1. third transition state in the aqueous cleavage of the Si-Sn bond of Si(OH)3-SnH3 (a cluster model of SiGeSn) by F⁻, 3 further explicit waters, etchant at 1 mol/L, associative path; at this point: H transfer: B3LYP-D4/C-PCM r(Si–Sn_leaving) 4.099 Å, imaginary frequency magnitude 1139 cm⁻¹
2. fifth transition state in the aqueous cleavage of the Si-Sn bond of Si(OH)3-SnH3 (a cluster model of SiGeSn) by water, 3 further explicit waters, in pure water, associative path; at this point: H transfer: B3LYP-D4/C-PCM r(Si–Sn_leaving) 4.587 Å, imaginary frequency magnitude 1303 cm⁻¹
3. the second transition state in the aqueous oxidation of the Si-Sn bond of SiF3-SnH3 (a cluster model of SiGeSn) by HO2⁻, 3 further explicit waters, etchant at 1 mol/L, multistep oxidation; at this point: Si-Sn breaks: B3LYP-D4/C-PCM r(Si–Sn_leaving) 3.278 Å, imaginary frequency magnitude 75 cm⁻¹
4. second transition state for Si–Sn bond breaking in SiGeSn wet etching by aqueous F⁻ (cluster model Si(OH)₃-SnH₃), 3 further explicit waters, etchant at 1 mol/L, associative path; at this point: Si-Sn breaks: B3LYP-D4/C-PCM r(Si–Sn_leaving) 3.032 Å, imaginary frequency magnitude 84 cm⁻¹
5. intermediate in the aqueous oxidation of the Si-Sn bond of Si(OH)3-SnH3 (a cluster model of SiGeSn) by HO2⁻, 3 further explicit waters, etchant at 1 mol/L, multistep oxidation; at this point: adduct: B3LYP-D4/C-PCM r(Si–Sn_leaving) 2.800 Å
6. intermediate in the aqueous oxidation of the Si-Sn bond of SiH2(OH)-SnH3 (a cluster model of SiGeSn) by peracetic acid, 3 further explicit waters, etchant at 1 mol/L, multistep oxidation; at this point: adduct: B3LYP-D4/C-PCM r(Si–Sn_leaving) 2.622 Å
7. TS3 structure on the Si–Sn cleavage pathway of Si(OH)₃-SnH₃ (a molecular model of SiGeSn) reacting with HF in water, 3 further explicit waters, etchant at 1 mol/L, associative path; at this point: H transfer: B3LYP-D4/C-PCM r(Si–Sn_leaving) 4.432 Å, imaginary frequency magnitude 1309 cm⁻¹
8. initial intermediate in aqueous-phase Si–Sn bond breaking by HF₂⁻ in the SiF₃–SnH₃ cluster model of SiGeSn, 3 further explicit waters, etchant at 1 mol/L, associative path; at this point: adduct: B3LYP-D4/C-PCM r(Si–Sn_leaving) 2.583 Å
9. the second intermediate in the aqueous cleavage of the Si-Sn bond of SiF3-SnH3 (a cluster model of SiGeSn) by HF, 3 further explicit waters, etchant at 1 mol/L, associative path; at this point: with the bond broken and a new group on the center: B3LYP-D4/C-PCM r(Si–Sn_leaving) 4.481 Å
10. TS2 of the aqueous SiF₃-SnH₃ + H2O reaction (Si–Sn cleavage, cluster model of SiGeSn), 3 further explicit waters, in pure water, associative path; at this point: H transfer: B3LYP-D4/C-PCM r(Si–Sn_leaving) 2.582 Å, imaginary frequency magnitude 481 cm⁻¹
11. first transition state (TS1) in the aqueous reaction of H2O with SiF₃-SnH₃ (SiGeSn model cluster, Si-Sn bond cleavage), 3 further explicit waters, in pure water, associative path; at this point: Si-O forms: B3LYP-D4/C-PCM r(Si–Sn_leaving) 2.575 Å, imaginary frequency magnitude 96 cm⁻¹, Si-O distance (forming bond) 2.220 Å, angle of the bond being formed to the leaving-group bond 84 degrees